DFT results

atomic Pt adsorbed on Pt(111) / rev-vdW-DF2 / d_min(Pt_ads-Pt_surf): 2.56 Å